Sc4In3AlN8 in R3m / HSE06 (remark: doubtful: it includes the strain energy of another functional's geometry) / formation energy: -1.08 eV/atom